Calculated properties

r2SCAN run on TiNiGe2 [Pmn21, No. 31] finished: DOS within ~0.2 eV of EF = 0.439 states/eV per atom
rSCAN run on GaAlPSb [R3m, No. 160] finished: DOS within ~0.2 eV of EF = 0.020 states/eV per atom
AM05 run on fluorite-type PtSn2 [Fm-3m], (111) surface, 7.4 Å film finished: DOS within ~0.2 eV of EF = 0.508 states/eV per atom
PBE run on TaNb2CN2 [Immm, No. 71] finished: DOS within ~0.2 eV of EF = 0.417 states/eV per atom